amorphous SiO2 surface carrying 4.1 × 10¹⁴ OH/cm², band of the bend of OH bonded to Si (the higher in wavenumber of 2 such; one mode per cell) at the reacting site before the step O-H* + O-Ru(EtCp)* → (O)2Ru* + EtCpH (earlier: Ru(EtCp)(dmpd) binds at O-H and loses dmpd as Hdmpd; dmpd = 2,4-dimethylpentadienyl), computational cell 1.5 nm² in area by rev-vdW-DF2 (remark: not checked against measurements; one small patch, and a learned potential made the glass) → infrared intensity (per cell, field normal to the surface) 9.1 km/mol